[RPBE//rev-vdW-DF2] reaction Si2H6* → 2 SiH3* on Ni/Si-terminated NiSi(111) precovered with 1.9 dmap per nm², 1.54 nm² cell, dmap: 1-dimethylamino-2-propoxide (remark: the layer has a lower arrangement that the search missed): reverse reaction barrier with respect to separately adsorbed products = 1.57 eV, apparent activation barrier, referenced to the gas-phase reactant = 1.09 eV
[RPBE//rev-vdW-DF2] the reaction SiH3CH3* → CH3* + SiH3* on Co/Si-terminated CoSi(100) precovered with 3.4 CH2CHCH2 per nm², 1.17 nm² cell (remark: the layer rearranges into a higher form than its reference, and a lower one may exist): reverse reaction barrier with respect to separately adsorbed products = 0.93 eV, apparent activation barrier, referenced to the gas-phase reactant = 2.02 eV
[RPBE//rev-vdW-DF2] H abstraction from Si₂H₆* forming SiH₃SiH₂* and H* on Ru(0001) functionalized with 2.5 acac per nm², 1.59 nm² cell, acac: acetylacetonate (remark: an adsorbate has partly split; the top lies below the separated reactants or products): reverse reaction barrier with respect to separately adsorbed products = 0.39 eV
[r2SCAN+rVV10//rev-vdW-DF2] elementary step SiH₃Cl(ads) → SiH₃(ads) + Cl(ads) on CsCl-structured RuSi(110) terminated by both Ru and Si, at PF₃ precoverage of 3.1 nm⁻², simulation cell of 0.97 nm² in the surface plane (remark: the same calculation in rev-vdW-DF2 missed its lab check on clean surfaces' barriers; the barrier may be too high, as the path starts above the reactants' lowest state): reverse reaction barrier with respect to separately adsorbed products = 0.71 eV, apparent activation barrier, referenced to the gas-phase reactant = -0.64 eV, TS energy shift, covered minus clean surface, gas-referenced = 0.39 eV
[optB88-vdW//rev-vdW-DF2] bond cleavage in AlH(CH₃)₂* yielding Al(CH₃)₂* and H* on the Al/Ni-terminated (110) facet of NiAl decorated with Ni adatoms at 22.4 nm⁻², simulation cell of 0.94 nm² in the surface plane (remark: the same calculation in rev-vdW-DF2 missed its lab check on clean surfaces' barriers; an adsorbed state may be short-lived): reverse reaction barrier with respect to separately adsorbed products = 0.30 eV
[r2SCAN+rVV10//rev-vdW-DF2] Si₃H₈* → SiH₃SiH₂SiH₂* + H* on the Si-terminated NiSi₂(111) surface with 1.7 PF₃/nm² preadsorbed, simulation cell of 1.15 nm² in the surface plane (remark: the same calculation in rev-vdW-DF2 missed its lab check on clean surfaces' barriers; an adsorbed state may be short-lived; only an estimate, as no saddle converged): reverse reaction barrier with respect to separately adsorbed products = 1.60 eV
[r2SCAN+rVV10//rev-vdW-DF2] HCN(ads) → CH(ads) + N(ads) over N-precovered (12.1 per nm²) Al/Sc-terminated Al₃Sc(111), simulation cell of 1.16 nm² in the surface plane (remark: the same calculation in rev-vdW-DF2 missed its lab check on clean surfaces' barriers; the surface itself rearranges; the layer rearranges into a higher form than its reference, and a lower one may exist; the layer rearranges into a lower form than its reference; the layer has a lower arrangement that the search missed; may include a further rebuilding of the surface): reverse reaction barrier with respect to separately adsorbed products = 2.42 eV
[r2SCAN+rVV10//rev-vdW-DF2] the reaction SiH2I2* → SiHI2* + H* on Ni-terminated δ-Ni2Si(100) (axes b < a < c) precovered with 5.7 I per nm², 1.05 nm² cell (remark: the same calculation in rev-vdW-DF2 missed its lab check on clean surfaces' barriers): reverse reaction barrier with respect to separately adsorbed products = 0.69 eV, apparent activation barrier, referenced to the gas-phase reactant = -0.92 eV, TS energy shift, covered minus clean surface, gas-referenced = 1.84 eV
[RPBE//rev-vdW-DF2] the reaction N2O* → NO* + N* on Ir(111) precovered with 3.1 acac per nm², 1.61 nm² cell, acac: acetylacetonate (remark: the layer rearranges into a lower form than its reference; the layer has a lower arrangement that the search missed; the barrier may be far too high, as the path may not begin at the reactant's lowest pose; the search may have missed a lower arrangement of the layer): reverse reaction barrier with respect to separately adsorbed products = 1.41 eV
[RPBE//rev-vdW-DF2] *Si₂H₆ → *SiH₃SiH₂ + *H on Mo(321) predosed with silicon to 5.4 atoms nm⁻², simulation cell of 1.11 nm² in the surface plane (remark: a bond is so stretched that an adsorbate may be little more than its pieces): reverse reaction barrier with respect to separately adsorbed products = 0.86 eV
[RPBE//rev-vdW-DF2] surface reaction AlH(CH₃)₂* → AlH(CH₃)* + CH₃* over Al-terminated θ-CuAl₂(001) pre-covered by 2.2 adsorbed dmap per square nanometre, 1.83 nm² cell, dmap: 1-dimethylamino-2-propoxide (remark: the surface itself rearranges; the layer rearranges into a higher form than its reference, and a lower one may exist): reverse reaction barrier with respect to separately adsorbed products = 1.42 eV, apparent activation barrier, referenced to the gas-phase reactant = 0.94 eV
[r2SCAN+rVV10//rev-vdW-DF2] surface reaction CCHCH₂CCCHCHC_ads → CCH₂CHC_ads + CCHCHC_ads on Rh(211) with an O precoverage of 5.6 × 10¹⁴ atoms/cm², simulation cell of 1.07 nm² in the surface plane (remark: the same calculation in rev-vdW-DF2 missed its lab check on clean surfaces' barriers; the layer rearranges into a higher form than its reference, and a lower one may exist; the barrier may be too high, as the path starts above the reactants' lowest state; the saddle has no imaginary mode on a rigid slab; the surface itself rearranges; the search may have missed a lower arrangement of the layer; the slab's lower magnetic state isn't used): reverse reaction barrier with respect to separately adsorbed products = 1.70 eV
[r2SCAN+rVV10//rev-vdW-DF2] the reaction SiHCl3* → SiCl3* + H* on Si-terminated Mo3Si(110) precovered with 11.8 N per nm², 1.35 nm² cell (remark: the same calculation in rev-vdW-DF2 missed its lab check on clean surfaces' barriers; the surface itself rearranges; the layer rearranges into a lower form than its reference; the layer rearranges into a higher form than its reference, and a lower one may exist; the layer has a lower arrangement that the search missed; counts from the reactant's rearranged layer; may include a further rebuilding of the surface): reverse reaction barrier with respect to separately adsorbed products = 2.06 eV
[r2SCAN+rVV10//rev-vdW-DF2] SiH₃Cl* → SiH₂Cl* + H* on the Si-terminated TaSi₂(101̄2) surface with 7.9 CH₃/nm² preadsorbed, simulation cell of 1.53 nm² in the surface plane (remark: the same calculation in rev-vdW-DF2 missed its lab check on clean surfaces' barriers; the surface itself rearranges; the layer has a lower arrangement that the search missed): reverse reaction barrier with respect to separately adsorbed products = 1.26 eV
[rev-vdW-DF2] reaction Al(CH3)* → Al* + CH3* on Al/Rh-terminated RhAl(110) precovered with 5.9 Al(CH3) per nm², simulation cell of 1.01 nm² in the surface plane (remark: this method missed its lab check on clean surfaces' barriers; the layer rearranges into a higher form than its reference, and a lower one may exist; the barrier may be too high, as the path starts above the reactants' lowest state; the saddle has no imaginary mode on a rigid slab): reverse reaction barrier with respect to separately adsorbed products = 0.15 eV
[r2SCAN+rVV10//rev-vdW-DF2] SiH₂I₂* → SiH₂I* + I* on the Si-terminated NbSi₂(101̄2) surface with 7.8 CH₃/nm² preadsorbed, simulation cell of 1.53 nm² in the surface plane (remark: the same calculation in rev-vdW-DF2 missed its lab check on clean surfaces' barriers; the surface itself rearranges; an adsorbed state may be short-lived; the saddle has no imaginary mode on a rigid slab; the layer rearranges into a higher form than its reference, and a lower one may exist; may include a further rebuilding of the surface; an earlier saddle may be higher): reverse reaction barrier with respect to separately adsorbed products = 1.64 eV
[rev-vdW-DF2] the reaction Si3H8* → SiH3SiHSiH3* + H* on Si-terminated C54-TiSi2(111) precovered with 3.7 N(CH3)2 per nm², 1.36 nm² cell (remark: this method missed its lab check on clean surfaces' barriers; the surface itself rearranges; the layer rearranges into a higher form than its reference, and a lower one may exist): reverse reaction barrier with respect to separately adsorbed products = 0.58 eV